Simulation summary

* Sn$_2$Si$_3$Ge$_5$ (I$\bar{4}$m2), (001)-plane biaxial strain: +1.2%: PBEsol perpendicular strain ε$_⊥$ along the (001) normal -1.014 %
* BaFe$_2$PbO$_6$ (P4/mmm), (001)-plane biaxial strain: -0.8%: PBEsol perpendicular strain ε$_⊥$ along the (001) normal 0.740 %
* monoclinic hafnium oxide (P2$_1$/c), (001)-plane biaxial strain: +2%: PBE perpendicular strain ε$_⊥$ along the (001) normal -1.665 %
* δ′-dititanium nitride (I4$_1$/amd), (001)-plane biaxial strain: -1.5%: PBEsol perpendicular strain ε$_⊥$ along the (001) normal 0.872 %